formula & system & functional & remark & phononic thermal conductivity k$_{ph}$ at 200 K [W/m-K] & phononic thermal conductivity k$_{ph}$ at 400 K [W/m-K] & phononic thermal conductivity k$_{ph}$ at 600 K [W/m-K] \\
\hline
c-boron arsenide & B-site P, neutral charge state, defect density 1×10²⁰ cm⁻³ & PBEsol (partly with r2SCAN force constants) + T-matrix and Boltzmann transport & the same calculation in r2SCAN missed its lab check; rough, as its electronic state depends on the k-points; the force constants are rough & 122 & 91.4 & 76.5 \\
4H-silicon carbide & C-site Ni, 1×10²⁰ cm⁻³ neutral defects on carbon k sites in 4H, averaged over crystal directions & PBEsol (partly with r2SCAN force constants) + T-matrix and Boltzmann transport & the same calculation in r2SCAN missed its lab check; from a small supercell, whose images affect the defect strongly & 162 & 89.2 & 65.6 \\